DFT results

Compound, Space group, System, Functional, Remark, Result
WMo4, I4/m, "(110) slab, 9.9 Å slab", RPBE, -, density of states within about 0.2 eV of the Fermi level 0.712 states/eV per atom
Si5C2Ge3, I-4m2, "(100) surface, 7.2 Å film", vdW-DF-cx, -, density of states within about 0.2 eV of the Fermi level 0.192 states/eV per atom
Hf3SSe2Te3, Cm, "sheet, 1 layer", vdW-DF-cx, -, density of states within about 0.2 eV of the Fermi level 0.205 states/eV per atom
L11 PtPd, -, -, DFT-r2SCAN, -, density of states within about 0.2 eV of the Fermi level 1.815 states/eV per atom; mean Fermi velocity 3.456 10⁵ m/s
HfSeTe, P3m1, -, PW91, -, density of states within about 0.2 eV of the Fermi level 0.215 states/eV per atom; mean Fermi velocity 4.153 10⁵ m/s
AlCu, P4/mmm, "(110) slab, 4.0 Å slab", DFT-PBEsol, -, density of states within about 0.2 eV of the Fermi level 0.355 states/eV per atom
FeNiB2, Pmn21, "(010) slab, 10.2 Å slab", DFT (LDA), doubtful, density of states within about 0.2 eV of the Fermi level 0.666 states/eV per atom
Au3Bi, Pmmn, "(001) surface, 12.3 Å film", PBE+D4, doubtful, density of states within about 0.2 eV of the Fermi level 0.366 states/eV per atom
RhCo, Pmmn, "(100) surface, 6.5 Å film", optB88-vdW, -, density of states within about 0.2 eV of the Fermi level 1.635 states/eV per atom; spin polarisation near the Fermi level -18.52 %; largest spin moment on one atom 1.815 μB
IrCuAl2, P4/mmm, "(110) slab, 8.4 Å slab", WC, -, density of states within about 0.2 eV of the Fermi level 0.424 states/eV per atom
elemental cadmium, Fm-3m, "(001) slab, 11.3 Å slab", PBE+SOC, doubtful, density of states within about 0.2 eV of the Fermi level 0.445 states/eV per atom
C16 Al2Cu, -, "(101) slab, 9.4 Å slab", DFT-PBEsol, -, density of states within about 0.2 eV of the Fermi level 0.383 states/eV per atom